When SrCuScTe3 (P2_1/m, #11) is calculated with r²SCAN+rVV10, the first-neighbor distance r(Cu–Te) is 2.65 Å, the first-neighbor distance r(Sc–Te) is 2.87 Å and the first-neighbor distance r(Sr–Te) is 3.31 Å.

We ran r²SCAN+rVV10 on MgSnSb (Cm, #8) and found that its lightness in the CIE L*a*b* color space is 69, its a* (CIELAB colour) is 2, its yellowness (b*) is -8 and its CIE 1976 a,b chroma is 8.

When Ca3Co4Ga4 (I-43m, #217) is calculated with r2SCAN meta-GGA, the elastic stiffness constant C11 is 131 GPa, the elastic stiffness constant C12 is 46.5 GPa and the elastic stiffness constant C44 is 39.3 GPa.

We ran r2SCAN meta-GGA on Ba2Mg4GeSi3 (P-4m2) and found that its first-neighbor distance r(Mg–Si) is 2.67 Å, its first-neighbor distance r(Mg–Ge) is 2.75 Å and its first-neighbor distance r(Ba–Mg) is 3.53 Å.